Simulation summary

| compound | space group | system | functional | remark | result |
|---|---|---|---|---|---|
| niobium boride Nb₂B₃ | Cmcm | r2SCAN-optimized geometry with lattice parameters c < a < b | r²SCAN + Boltzmann transport with a constant mean free path | this method missed its lab check; the bands' parts of the mean Hall coefficient nearly cancel, so unequal scattering could change even its sign | ordinary Hall coefficient R_0 at 295 K in a weak field parallel to a (negative for electron-like carriers) -0.502 ×10⁻¹⁰ m³/C; 295 K ordinary Hall coeff. (low field, B along b, − for electrons, + for holes) -0.111 ×10⁻¹⁰ m³/C; low-field ordinary Hall coefficient R_H at 295 K for B ∥ c -0.752 ×10⁻¹⁰ m³/C; directionally averaged low-field Hall coefficient R_0 at T = 295 K -0.455 ×10⁻¹⁰ m³/C |
| Cu | Fm3̄m | Ir diffusing by the vacancy mechanism, replacing copper, with a copper-site vacancy as its partner | PBEsol on r²SCAN geometries | not checked against measurements | activation energy for migration in three dimensions 1.54 eV; E_saddle,max (solute hops) − E_min (solute–vacancy pair) 1.54 eV; vacancy–solute binding energy, positive for attraction 0.03 eV |
| Cu_6 on H-terminated Ge(100)-(2×1), one H per dimer atom | - | lowest-energy structure found, unreacted with the surface | r²SCAN+rVV10 | this method missed its lab check; a larger cell may hold a lower, longer shape; rests on an intact structure that is metastable against reacting with the surface | excess energy per atom relative to the bulk metal 1.30 eV; mean adsorption energy per atom relative to free atoms (positive = exothermic) 2.83 eV; energy required to break up into separate 4- and 2-atom clusters on the surface 1.37 eV; energy required to break up into separate 3- and 3-atom clusters on the surface 1.57 eV |
| clean (0001) surface of cobalt | - | reaction Ru(tmm)(CO)3 → Ru(tmm)(CO)2* + CO* (Ru(tmm)(CO)3 = tricarbonyl(trimethylenemethane)ruthenium), 0.84 nm² supercell, gas pressure 10 Pa | transition-state theory on optB88-vdW//r²SCAN+rVV10 | r2SCAN+rVV10 missed its lab check on sticking probabilities; the adsorbed molecule has a nearly broken bond; the product can fall back, so it assumes a further step that takes 1 s | log10 of the site-normalized net reaction rate in s⁻¹ at 150 °C, with competing channels neglected 2.7; log10 of the site-normalized net reaction rate in s⁻¹ at 250 °C, with competing channels neglected 2.0; log10 of the site-normalized net reaction rate in s⁻¹ at 350 °C, with competing channels neglected 1.6; log10 of the site-normalized net reaction rate in s⁻¹ at 450 °C, with competing channels neglected 1.3 |
| clean (110) surface of tungsten | - | bis(cyclopentadienyl)dimethylhafnium adsorbed on a full inhibitor layer of acetylacetone (enol) (bound by Hacac → C5H7O2* + ½ H2; 2.7 per nm²), less one molecule per cell,, in-plane cell area 1.48 nm² | transition-state theory on r²SCAN+rVV10 | not checked against measurements; with estimated vibrations | Arrhenius desorption activation energy of the intact molecule at 250 °C 2.04 eV; log10 of the prefactor of molecular desorption in s⁻¹ at 250 °C 20.3; 150 °C rate constant for desorption as the intact molecule, as log10(k/s⁻¹) -4.1; 250 °C rate constant for desorption as the intact molecule, as log10(k/s⁻¹) 0.6; 350 °C rate constant for desorption as the intact molecule, as log10(k/s⁻¹) 3.8 |
| doubly H-occupied O vacancy in amorphous indium gallium zinc oxide (In:Ga:Zn = 1:2:1) | - | electron chemical potential at the CBM, 8 sampled sites that can bind excess electrons | HSE06 (relaxed in HSE06) | a learned potential made the glass; not checked against measurements | proportion of sites with a stable charge of +2 100 % |
| Er-substituted polar orthorhombic HfO₂ with Er on 6.25% of cation sites and 1.56% of the O sites vacant to compensate it | - | no applied stress, random alloy modelled by one Hf₃₀Er₂O₆₃ SQS, single-domain, axis convention: 1 the longest axis, 3 parallel to P on the fluorite-referenced branch | r²SCAN+rVV10 | not checked against measurements | piezoelectric tensor element e33 -1.33 C/m²; piezoelectric tensor element e31 -1.34 C/m²; piezoelectric tensor element e32 -1.39 C/m²; piezoelectric tensor element e15 -0.18 C/m²; piezoelectric tensor element e24 0.61 C/m² |
| silyl-transfer reaction TiF₄ + Si₂Cl₆ → Ti(SiCl₃)F₃ + SiCl₃F in the gas phase | - | - | ωB97X-D3(BJ) | - | activation entropy at 298 K and 1 bar relative to the separated reactants on the singlet surface -177.6 J/(mol K); ΔZPVE from the separated reactants to the singlet TS 2.3 kJ mol⁻¹ |
| the reaction SiHI2* → SiI2* + H* on Si-terminated C49-TiSi2(021) (axes a < c < b) | - | - | RPBE//rev-vdW-DF2 | the surface itself rearranges; a lower path, on which other bonds change too, may exist | forward activation barrier from the adsorbed reactant 0.09 eV |
| Sn at the Σ7 symmetric tilt grain boundary with [0001] tilt axis and (213̄0) boundary plane in hcp Ru | - | substituted for the most compressed Ru atom, one solute atom per 0.61 nm² of grain boundary | DFT-r2SCAN | this method missed its lab check | segregation energy relative to a substitutional site in bulk Ru (negative = favorable segregation) -0.46 eV |
| CH₃CH₂CH₂/Ni(111) | - | - | r²SCAN+rVV10//rev-vdW-DF2 | the same calculation in rev-vdW-DF2 missed its lab check | E_form using CH₄ gas and H₂ gas as references 1.67 eV |
| gallium nitride GaN | - | Si substitutional on N, total magnetic moment 1 μB for q = +2 and 2 μB for q = +1, metastable configuration at q = +1 | DFT-r2SCAN | it has rearranged away from the named sites; one charge is never the lowest (negative U); the same atoms are lower as another defect; a lower electronic state was found; such values missed their lab check | reorganization energy in charge state +2, from the optimized geometry of charge state +1 0.60 eV; Huang–Rhys factor for lattice relaxation after the charge-state change +1 → +2, evaluated in charge state +2 22; effective phonon frequency ħΩ for charge state +2 in the +2/+1 configuration coordinate diagram 23 meV; reorganization energy in charge state +1, from the optimized geometry of charge state +2 0.68 eV; Huang–Rhys factor for lattice relaxation after the charge-state change +2 → +1, evaluated in charge state +1 23; effective phonon frequency ħΩ for charge state +1 in the +2/+1 configuration coordinate diagram 25 meV |
| a single Mo adatom on Ti(0001) under 1.5% of biaxial compression | - | - | RPBE | the same calculation in r2SCAN+rVV10 missed its lab check on metal adatoms; functionals disagree on its spin | energy of adsorption from the free atom (negative for stable adsorption) -4.229 eV |
| rs-Al₀.₇₅Sc₀.₂₅N with 2.08 cation% Ca and 2.08 cation% Zr | - | zero stress, one Al₃₄Sc₁₂ZrCaN₄₈ special quasirandom structure (SQS) | r²SCAN+rVV10 | - | average AIM (Bader) charge of Al 2.52 e; average AIM (Bader) charge of Sc 1.89 e; average AIM (Bader) charge of Ca 1.36 e; average AIM (Bader) charge of Zr 2.39 e; average AIM (Bader) charge of N -2.34 e |
| Si₂H₆* + Cl* → SiH₃SiH₂* + HCl* on Mo(110) (5.3 Cl/nm² precoverage) | - | slab cell with a surface area of 1.12 nm² | r²SCAN+rVV10//rev-vdW-DF2 | not checked against measurements; an adsorbate has partly split; it may split as it lands; the layer rearranges into a higher form than its reference, and a lower one may exist; an adsorbed state may be short-lived | energy change of the surface reaction, each species adsorbed on its own 2.14 eV |
| molybdenum nitride Mo₂N | I4₁/amd | interstitial Mn (Mnᵢ) diffusion | RPBE on r²SCAN geometries | not checked against measurements; the host's order may not be its lowest; the perfect host can distort, which makes this less sure; the ideal crystal is unstable in this method; a lower, rearranged form of the interstitial may be missing; a lower path may be missing | activation energy for migration in three dimensions 0.51 eV; solution energy at the highest saddle point, relative to bulk Mn 4.26 eV |
| gaseous SbClBr2 | - | name: dibromochloroantimony | binary-encounter-Bethe (BEB) theory on Hartree-Fock orbitals with an ωB97M-V threshold | not checked against measurements | maximum of the total ionization cross section σ_ion(E) for electron collisions 14.8 Å²; electron energy at which the ionization cross section peaks 62 eV |
| a Si dangling bond (backed by two Ge and one O) near the interface of HfO2/SiO2 on Si0.75Ge0.25(001) strained to Si | - | 0.4 Å into the Si0.75Ge0.25 from interface 4, the lower (001) face of Si0.75Ge0.25 against SiO2, total charge +1, reaction: Si-H + H in a bond of the channel → bare Si + H2 | r²SCAN + harmonic transition-state theory | one path at one site in one model; only H's modes are counted; no tunnelling; the same calculation in HSE06 missed its lab check | ratio of forward rate constants for H and D, k_f(H)/k_f(D), at 125 °C 2.1; ratio of forward rate constants for H and D, k_f(H)/k_f(D), at 400 °C 1.7; deuterium kinetic isotope effect (k_H/k_D) for the backward reaction at 125 °C 2.7; deuterium kinetic isotope effect (k_H/k_D) for the backward reaction at 400 °C 2.2 |
| polar o-phase (Pca21) Hf₀.₅Zr₀.₅O₂ (011) film with 8 layers of metal ions and vacuum on both sides | - | c-axis polarization, plane-by-plane Hf/Zr alternation, top and bottom each with 2 × (2 F in place of one O) per 37 Å² cell | r²SCAN on r²SCAN+rVV10 geometries | not checked against measurements; includes the effect of the field from its faces' net charge | surface excess energy per unit area, averaged over the top and bottom surfaces and referenced to the crystal and free HF and H₂O at 0 K -0.323 J/m2; total energy referenced to the monoclinic (P21/c) bulk crystal and isolated HF and H₂O at T = 0 K -39.9 meV per cation |
| clean β-Ga₂O₃(010) surface | - | Cl atom (in Cl3Hf; bonded to Hf) of the adsorbed product of the step HfCl4 → HfCl3* + Cl*, at a coverage of 0.73/nm² | r²SCAN ΔSCF on r²SCAN+rVV10 geometries | its lab check passed, but had no case like this; the surface is metastable, as it has a lower form; the product may have lower forms | E_B(Cl 2p3/2) (adsorbate-free surface E_vac = 0, calibrated to one experimental line) 205.21 eV |
| Si dangling bond (backed by two O and one Si) with added OH near the interface of SiO2 on Si(110) | - | depth in a-SiO₂ = 1.4 Å, relative to interface 1 | DFT-HSE06 | one site in one model; shallow levels aren't counted; a lower structure may be missing | single stable charge state over the full range of E_F in the Si gap 0.00 e |
| amorphous multicomponent oxide with In, Ga and Zn cations in a mole ratio of 1:1:4 | - | O atom (bonded to 2 In, 1 Ga and 1 Zn; 2.72 Å from the defect) at interstitial H (charge -1; as H on metal; nearest metals Ga at 1.6 Å, Zn at 2.6 Å, Zn at 2.9 Å, Zn at 3.0 Å and Zn at 3.0 Å) | DFT-r2SCAN | such values missed their lab check; a learned potential made the glass; usually not the lowest form at this charge | C_Q(¹⁷O) -1.62 MHz; quadrupolar asymmetry parameter η_Q 0.48 |
| the gas-phase reaction VCl3(OH) → VCl3 + OH | - | - | CCSD(T)//PBE0-D3(BJ) | not checked against measurements; the program warned about an electronic state | reaction enthalpy for bond cleavage at 298 K 373.0 kJ mol⁻¹ |
| elementary reaction Ta(CH₃O)₂* + H* → Ta(CH₃O)* + CH₃OH* on ε-TaN(101̄1) with N termination | - | - | rev-vdW-DF2 | this method missed its lab check; the saddle is only one stage's, and another may be higher; DFT didn't follow the whole path | activation barrier with respect to the separately adsorbed reactants 2.83 eV |